Computed values

When an H atom (neighbours In at 1.91 Å (which has 4 O), In at 1.93 Å (6 O); nearest O at 2.54 and 2.57 Å) at interstitial H (charge -1; as H on metal; nearest metals In at 1.9 Å, In at 1.9 Å, Ga at 2.5 Å, Ga at 2.6 Å and In at 3.2 Å) in non-crystalline In-Ga oxide of metal composition In:Ga = 2:1 is calculated with HSE06 on r²SCAN geometries (remark: such values missed their lab check, which had only other elements; a learned potential made the glass; usually not the lowest form at this charge; includes a lasting rearrangement of the glass), the ²H C_Q is 0.036 MHz and the asymmetry parameter of the nuclear quadrupole interaction is 0.75. We ran LAK on r²SCAN geometries on an H atom (of a hydroxyl; nearest O at 1.019 and 1.60 Å; its O has Ga at 1.87 Å (which has 4 O), In at 2.24 Å (6 O)) at interstitial H (charge -1; as a hydroxyl; nearest metals Ga at 2.2 Å, Zn at 2.4 Å, In at 2.7 Å, Ga at 2.8 Å and Zn at 2.9 Å) in InGaZnO<sub>4</sub> (amorphous, low density, 5.53 g/cm³) (remark: such values missed their lab check, which had only other elements; a learned potential made the glass; metals trap two of the electrons, and in HSE06 such forms are almost never as stable as charge +1; includes a lasting rearrangement of the glass) and found that its ²H C_Q is 0.153 MHz and its asymmetry parameter of the nuclear quadrupole interaction is 0.17. We ran r²SCAN on an H atom (neighbours Ga at 1.54 Å (which has 4 O); nearest O at 2.58 and 2.59 Å) at an O vacancy holding one H (charge -1; as H on metal; the missing O was bonded to 3 Ga; nearest metals Ga at 1.4 Å, Ga at 1.6 Å, Ga at 2.2 Å, Ga at 3.4 Å and Zn at 3.4 Å) in non-crystalline Ga-Zn oxide of metal composition Ga:Zn = 2:1 (remark: such values missed their lab check, which had only other elements; a learned potential made the glass; metals trap two of the electrons, and in HSE06 such forms are almost never as stable as charge +1) and found that its ²H C_Q is 0.077 MHz and its asymmetry parameter of the nuclear quadrupole interaction is 0.01. We ran LAK on r²SCAN geometries on an H atom (of a hydroxyl; nearest O at 0.968 and 2.34 Å; its O has Zn at 1.98 Å (which has 4 O), Zn at 2.04 Å (4 O); H at 1.86 Å) at an O vacancy holding two H (charge +2; as one H on metal and a hydroxyl; the missing O was bonded to 2 Ga and 1 Zn; nearest metals Ga at 1.4 Å, Zn at 1.9 Å, Ga at 2.3 Å, Zn at 3.6 Å and Zn at 3.6 Å) in non-crystalline Ga-Zn oxide of metal composition Ga:Zn = 1:5 (remark: such values missed their lab check, which had only other elements; a learned potential made the glass; includes a lasting rearrangement of the glass) and found that its ²H C_Q is 0.291 MHz and its asymmetry parameter of the nuclear quadrupole interaction is 0.03. We ran LAK on r²SCAN geometries on an H atom (neighbours In at 1.82 Å (which has 4 O), In at 2.29 Å (4 O); nearest O at 2.79 and 2.90 Å) at an O vacancy holding one H (charge +1; as H on metal; the missing O was bonded to 3 In; nearest metals In at 2.1 Å, In at 2.2 Å, In at 2.9 Å, In at 3.5 Å and Zn at 3.6 Å) in amorphous In-Zn oxide (In:Zn = 1:5) (remark: such values missed their lab check, which had only other elements; a learned potential made the glass) and found that its ²H C_Q is 0.053 MHz and its asymmetry parameter of the nuclear quadrupole interaction is 0.17. We ran r²SCAN on an H atom (neighbours Zn at 1.76 Å (which has 5 O), In at 1.83 Å (5 O); nearest O at 2.23 and 2.40 Å) at interstitial H (charge -1; as H on metal; nearest metals Zn at 1.8 Å, In at 1.8 Å, Ga at 2.5 Å, Ga at 3.1 Å and In at 3.2 Å) in amorphous In-Ga-Zn oxide (In:Ga:Zn = 2:2:1) (remark: such values missed their lab check, which had only other elements; a learned potential made the glass; usually not the lowest form at this charge) and found that its ²H C_Q is 0.052 MHz and its asymmetry parameter of the nuclear quadrupole interaction is 0.62. When an H atom (neighbours Zn at 1.59 Å (which has 3 O), Zn at 1.75 Å (4 O); nearest O at 2.41 and 2.54 Å) at interstitial H (charge -1; as H on metal; nearest metals Zn at 1.6 Å, Zn at 1.7 Å, Ga at 2.8 Å, Zn at 3.3 Å and Ga at 3.3 Å) in amorphous In-Ga-Zn oxide (In:Ga:Zn = 2:1:2) is calculated with LAK on r²SCAN geometries (remark: such values missed their lab check, which had only other elements; a learned potential made the glass; usually not the lowest form at this charge), the ²H C_Q is 0.079 MHz and the asymmetry parameter of the nuclear quadrupole interaction is 0.25. We ran LAK on r²SCAN geometries on an H atom (of a hydroxyl; nearest O at 0.974 and 2.52 Å; its O has Ga at 2.00 Å (which has 4 O), In at 2.28 Å (5 O), Zn at 2.37 Å (5 O)) at interstitial H (charge +1; as a hydroxyl; nearest metals Ga at 2.4 Å, Zn at 2.8 Å, In at 2.8 Å, In at 3.4 Å and In at 3.5 Å) in amorphous InGaZnO_x (In/Ga/Zn molar ratio 2/3/1) (remark: such values missed their lab check, which had only other elements; a learned potential made the glass) and found that its ²H C_Q is 0.279 MHz and its asymmetry parameter of the nuclear quadrupole interaction is 0.08. When an H atom (neighbours In at 1.82 Å (which has 4 O), In at 1.93 Å (5 O); nearest O at 2.64 and 2.68 Å) at an O vacancy holding one H (charge +1; as H on metal; the missing O was bonded to 1 In and 3 Zn; nearest metals Zn at 2.0 Å, Zn at 2.1 Å, Zn at 2.4 Å, In at 2.5 Å and In at 3.0 Å) in amorphous In-Ga-Zn oxide (In:Ga:Zn = 3:1:1) is calculated with r²SCAN (remark: such values missed their lab check, which had only other elements; a learned potential made the glass), the ²H C_Q is 0.062 MHz and the asymmetry parameter of the nuclear quadrupole interaction is 0.25. We ran LAK on r²SCAN geometries on an H atom (of a hydroxyl; nearest O at 0.991 and 1.77 Å; its O has In at 2.19 Å (which has 6 O), Zn at 2.24 Å (4 O), In at 2.27 Å (6 O)) at interstitial H (charge -1; as a hydroxyl; nearest metals Zn at 2.1 Å, In at 2.5 Å, In at 2.5 Å, In at 2.6 Å and In at 3.2 Å) in amorphous In-Zn oxide (In:Zn = 5:1) (remark: such values missed their lab check, which had only other elements; a learned potential made the glass; it may ionize in a larger cell; metals trap two of the electrons, and in HSE06 such forms are almost never as stable as charge +1) and found that its ²H C_Q is 0.215 MHz and its asymmetry parameter of the nuclear quadrupole interaction is 0.06. When an H atom (neighbours Zn at 1.61 Å (which has 3 O), Zn at 1.86 Å (4 O); nearest O at 2.61 and 2.65 Å) at interstitial H (charge -1; as H on metal; nearest metals Zn at 1.6 Å, Zn at 1.9 Å, In at 2.9 Å, Zn at 3.0 Å and Zn at 3.0 Å) in non-crystalline In-Zn oxide of metal composition In:Zn = 1:3 is calculated with HSE06 on r²SCAN geometries (remark: such values missed their lab check, which had only other elements; a learned potential made the glass; usually not the lowest form at this charge), the ²H C_Q is 0.066 MHz and the asymmetry parameter of the nuclear quadrupole interaction is 0.19. We ran r²SCAN on an H atom (of a hydroxyl; nearest O at 0.970 and 1.98 Å; its O has Zn at 1.96 Å (which has 3 O), In at 2.08 Å (6 O)) at an O vacancy holding two H (charge +2; as one H on metal and a hydroxyl; the missing O was bonded to 3 In and 1 Zn; nearest metals In at 2.0 Å, Zn at 2.1 Å, In at 2.3 Å, In at 2.7 Å and Ga at 3.1 Å) in amorphous InGaZnO_x (In/Ga/Zn molar ratio 4/2/3) (remark: such values missed their lab check, which had only other elements; a learned potential made the glass) and found that its ²H C_Q is 0.279 MHz and its asymmetry parameter of the nuclear quadrupole interaction is 0.08. We ran r²SCAN on an H atom (neighbours In at 1.84 Å (which has 4 O), In at 2.05 Å (6 O); nearest O at 2.36 and 2.69 Å) at an O vacancy holding one H (charge +1; as H on metal; the missing O was bonded to 4 In; nearest metals In at 2.1 Å, In at 2.2 Å, In at 2.3 Å, In at 2.6 Å and In at 3.5 Å) in amorphous InGaZnO_x (In/Ga/Zn molar ratio 10/1/1) (remark: such values missed their lab check, which had only other elements; a learned potential made the glass) and found that its ²H C_Q is 0.059 MHz and its asymmetry parameter of the nuclear quadrupole interaction is 0.16. We ran r²SCAN on an H atom (of a hydroxyl; nearest O at 0.980 and 1.85 Å; its O has Zn at 2.06 Å (which has 4 O), In at 2.23 Å (6 O), In at 2.31 Å (6 O)) at interstitial H (charge +1; as a hydroxyl; nearest metals In at 2.6 Å, Zn at 2.6 Å, In at 2.7 Å, In at 3.1 Å and In at 3.2 Å) in non-crystalline In-Zn oxide of metal composition In:Zn = 2:1 (remark: such values missed their lab check, which had only other elements; a learned potential made the glass; includes a lasting rearrangement of the glass) and found that its ²H C_Q is 0.249 MHz and its asymmetry parameter of the nuclear quadrupole interaction is 0.01. When an H atom (of a hydroxyl; nearest O at 1.040 and 1.45 Å; its O has In at 2.12 Å (which has 5 O), In at 2.16 Å (5 O), Zn at 2.46 Å (5 O)) at interstitial H (charge +1; as a hydroxyl; nearest metals Zn at 2.4 Å, In at 2.5 Å, Zn at 2.6 Å, In at 2.7 Å and Zn at 2.7 Å) in non-crystalline In-Zn oxide of metal composition In:Zn = 1:1 is calculated with HSE06 on r²SCAN geometries (remark: such values missed their lab check, which had only other elements; a learned potential made the glass; includes a lasting rearrangement of the glass), the ²H C_Q is 0.117 MHz and the asymmetry parameter of the nuclear quadrupole interaction is 0.12. We ran HSE06 on r²SCAN geometries on an H atom (neighbours Zn at 1.77 Å (which has 3 O), Zn at 1.84 Å (3 O), Zn at 1.84 Å (3 O); nearest O at 2.92 and 2.97 Å) at an O vacancy holding one H (charge +1; as H on metal; the missing O was bonded to 1 Ga and 3 Zn; nearest metals Zn at 1.7 Å, Zn at 1.9 Å, Zn at 2.2 Å, Ga at 2.9 Å and Zn at 2.9 Å) in amorphous InGaZnO_x (In/Ga/Zn molar ratio 1/3/6) (remark: such values missed their lab check, which had only other elements; a learned potential made the glass) and found that its ²H C_Q is -0.043 MHz and its asymmetry parameter of the nuclear quadrupole interaction is 0.54. We ran LAK on r²SCAN geometries on an H atom (neighbours Zn at 1.69 Å (which has 3 O), Ga at 1.73 Å (4 O); nearest O at 2.51 and 2.53 Å) at an O vacancy holding two H (charge 0; as two H on metals; the missing O was bonded to 2 Ga and 1 Zn; nearest metals Ga at 1.8 Å, Zn at 1.9 Å, Ga at 2.2 Å, Zn at 3.2 Å and Ga at 3.2 Å) in non-crystalline Ga-Zn oxide of metal composition Ga:Zn = 1:1 (remark: such values missed their lab check, which had only other elements; a learned potential made the glass) and found that its ²H C_Q is 0.083 MHz and its asymmetry parameter of the nuclear quadrupole interaction is 0.03. When an H atom (neighbours Ga at 1.57 Å (which has 4 O); nearest O at 2.60 and 2.63 Å) at an O vacancy holding one H (charge -1; as H on metal; the missing O was bonded to 3 Ga; nearest metals Ga at 1.7 Å, Ga at 1.9 Å, Ga at 2.2 Å, Ga at 2.7 Å and Ga at 3.2 Å) in am-Ga<sub>2</sub>O<sub>3</sub> is calculated with r²SCAN (remark: such values missed their lab check, which had only other elements; a learned potential made the glass; metals trap two of the electrons, and in HSE06 such forms are almost never as stable as charge +1), the ²H C_Q is 0.077 MHz and the asymmetry parameter of the nuclear quadrupole interaction is 0.12. We ran LAK on r²SCAN geometries on an H atom (neighbours In at 1.84 Å (which has 5 O), Zn at 2.21 Å (4 O); nearest O at 2.63 and 2.67 Å) at interstitial H (charge -1; as H on metal; nearest metals In at 1.8 Å, Zn at 2.2 Å, Zn at 2.5 Å, Zn at 3.2 Å and In at 3.3 Å) in amorphous In-Ga-Zn oxide (In:Ga:Zn = 5:1:6) (remark: such values missed their lab check, which had only other elements; a learned potential made the glass; usually not the lowest form at this charge) and found that its ²H C_Q is 0.048 MHz and its asymmetry parameter of the nuclear quadrupole interaction is 0.16. We ran HSE06 on r²SCAN geometries on an H atom (of a hydroxyl; nearest O at 0.996 and 1.74 Å; its O has Ga at 1.90 Å (which has 4 O), Ga at 1.93 Å (5 O)) at an O vacancy holding two H (charge +2; as one H on metal and a hydroxyl; the missing O was bonded to 2 Ga and 2 Zn; nearest metals Ga at 1.8 Å, Zn at 2.2 Å, Ga at 2.3 Å, Zn at 2.5 Å and Ga at 3.2 Å) in non-crystalline Ga-Zn oxide of metal composition Ga:Zn = 5:1 (remark: such values missed their lab check, which had only other elements; a learned potential made the glass) and found that its ²H C_Q is 0.203 MHz and its asymmetry parameter of the nuclear quadrupole interaction is 0.07. When an H atom (neighbours Ga at 1.58 Å (which has 4 O), Ga at 1.99 Å (4 O); nearest O at 2.18 and 2.37 Å; H at 2.09 Å) at an O vacancy holding two H (charge 0; as two H on metals; the missing O was bonded to 3 Ga; nearest metals Ga at 2.0 Å, Ga at 2.0 Å, Ga at 2.5 Å, Ga at 3.2 Å and Ga at 3.6 Å) in non-crystalline In-Ga oxide of metal composition In:Ga = 1:5 is calculated with LAK on r²SCAN geometries (remark: such values missed their lab check, which had only other elements; a learned potential made the glass), the ²H C_Q is 0.095 MHz and the asymmetry parameter of the nuclear quadrupole interaction is 0.01. We ran r²SCAN on an H atom (of a hydroxyl; nearest O at 0.980 and 2.09 Å; its O has Ga at 1.89 Å (which has 4 O), In at 2.30 Å (6 O), In at 2.46 Å (5 O)) at interstitial H (charge -1; as a hydroxyl; nearest metals Ga at 2.4 Å, In at 2.6 Å, In at 2.7 Å, Ga at 2.8 Å and Ga at 2.9 Å) in amorphous In-Ga oxide (In:Ga = 1:1) (remark: such values missed their lab check, which had only other elements; a learned potential made the glass; the structure isn't a minimum in HSE06; metals trap two of the electrons, and in HSE06 such forms are almost never as stable as charge +1; includes a lasting rearrangement of the glass) and found that its ²H C_Q is 0.254 MHz and its asymmetry parameter of the nuclear quadrupole interaction is 0.06. We ran LAK on r²SCAN geometries on an H atom (neighbours Zn at 1.66 Å (which has 3 O), Zn at 1.67 Å (3 O); nearest O at 2.69 and 2.73 Å) at an O vacancy holding one H (charge +1; as H on metal; the missing O was bonded to 1 Ga and 2 Zn; nearest metals Zn at 1.7 Å, Zn at 1.8 Å, Ga at 2.6 Å, Zn at 3.1 Å and Ga at 3.2 Å) in amorphous In-Ga-Zn oxide (In:Ga:Zn = 1:1:2) (remark: such values missed their lab check, which had only other elements; a learned potential made the glass) and found that its ²H C_Q is 0.063 MHz and its asymmetry parameter of the nuclear quadrupole interaction is 0.47. When an H atom (of a hydroxyl; nearest O at 1.026 and 1.54 Å; its O has Ga at 1.84 Å (which has 4 O), Zn at 2.14 Å (5 O), In at 2.28 Å (4 O)) at interstitial H (charge -1; as a hydroxyl; nearest metals Ga at 2.4 Å, Ga at 2.6 Å, Zn at 2.6 Å, In at 2.7 Å and In at 2.8 Å) in amorphous InGaZnO_x (In/Ga/Zn molar ratio 5/1/3) is calculated with LAK on r²SCAN geometries (remark: such values missed their lab check, which had only other elements; a learned potential made the glass; it may ionize in a larger cell; metals trap two of the electrons, and in HSE06 such forms are almost never as stable as charge +1; includes a lasting rearrangement of the glass), the ²H C_Q is 0.137 MHz and the asymmetry parameter of the nuclear quadrupole interaction is 0.08.